At the r2SCAN meta-GGA level, hexagonal ScAlN2 (scandium aluminum nitride) in P6_3mc, hexagonal shows a B0 of 183 GPa. According to r2SCAN meta-GGA, orthorhombic Ac3BSe6 in Cmc2_1, orthorhombic has a B0 of 49 GPa. At the r2SCAN meta-GGA level, cubic VNi20Al2B6 (vanadium nickel aluminum boride) in Fm-3m, cubic shows a B0 of 243 GPa. According to r2SCAN meta-GGA, YCdTiO4F in Pnma has a B0 of 123 GPa. At the r2SCAN meta-GGA level, Lu6Os6Ga16Si in Fm-3m shows a B0 of 112 GPa. According to r2SCAN+rVV10, orthorhombic Ba2Sr2SiTe2 in I2_12_12_1, orthorhombic has a B0 of 31 GPa. According to r2SCAN+rVV10, Ni2Co2Se5 in P63/mmc has a B0 of 82 GPa. According to r2SCAN+rVV10, CoCuZn2Sb2 in I-42d has a B0 of 107 GPa. At the r2SCAN meta-GGA level, monoclinic La3YTi2O10 (lanthanum yttrium titanium oxide) in Pm, monoclinic shows a B0 of 121 GPa. According to r2SCAN+rVV10, tetragonal CsPd5SnTe2 (cesium palladium tin telluride) in P4/mmm, tetragonal has a B0 of 49 GPa. According to r2SCAN meta-GGA, hexagonal Ca3(BO3)P in P6_3/mmc, hexagonal has a B0 of 72 GPa. According to r2SCAN meta-GGA, cubic intermetallic Mg9Ni7Sn8 in F-43m, cubic has a B0 of 76 GPa. At the r2SCAN meta-GGA level, monoclinic Hf2Ta2C3 (hafnium tantalum carbide) in C2/m, monoclinic shows a B0 of 231 GPa. According to r2SCAN+rVV10, monoclinic MgZnBe2Se4 (magnesium zinc beryllium selenide) in Pc, monoclinic has a B0 of 69 GPa. According to r2SCAN meta-GGA, triclinic V13S16 (vanadium sulfide) in P-1, triclinic has a B0 of 87 GPa. According to r2SCAN meta-GGA, LiMgOF in Pnma has a B0 of 89 GPa. According to r2SCAN meta-GGA, cubic BaPdGe (barium palladium germanide) in P2_13, cubic has a B0 of 62 GPa. According to r2SCAN meta-GGA, tetragonal intermetallic V4Tc in I4/m, tetragonal has a B0 of 222 GPa. At the r2SCAN meta-GGA level, ZnBe4Te5 in Cmc21 shows a B0 of 57 GPa. According to r2SCAN+rVV10, rhombohedral RbLa4Sb2AsTe2 in R3m, rhombohedral has a B0 of 44 GPa. According to r2SCAN meta-GGA, cubic Fe3Co4Si (iron cobalt silicide) in Im-3m, cubic has a B0 of 209 GPa. At the r2SCAN+rVV10 level, triclinic Tl(IO3)(SeO4) in P-1, triclinic shows a B0 of 30 GPa. At the r2SCAN+rVV10 level, orthorhombic Al3AsSe3 in Cmc2_1, orthorhombic shows a B0 of 49 GPa. According to r2SCAN meta-GGA, cubic Ag3AlO4 (silver aluminum oxide) in P-43n, cubic has a B0 of 130 GPa. According to r2SCAN+rVV10, tetragonal Na9Ba10AgTe10F10 in P-4, tetragonal has a B0 of 37 GPa. According to r2SCAN+rVV10, tetragonal Bi2O2SeCl in P4/nmm, tetragonal has a B0 of 75 GPa. According to DFT (PBEsol), cubic intermetallic Mo3Ir in Pm-3n, cubic has a B0 of 306 GPa. At the r2SCAN meta-GGA level, Hg3Ge23 in Pm-3n shows a B0 of 65 GPa. At the r2SCAN+U level, Ba3PtV4(PO4)8 in P1 shows a B0 of 65 GPa. At the r2SCAN+rVV10 level, monoclinic Cs2ZrSnTe4 (cesium zirconium tin telluride) in P2/c, monoclinic shows a B0 of 30 GPa. According to r2SCAN meta-GGA, monoclinic intermetallic Ca4Cu3Ga in Pm, monoclinic has a B0 of 28 GPa. According to r2SCAN+rVV10, TaTe4 in P4/mcc has a B0 of 42 GPa.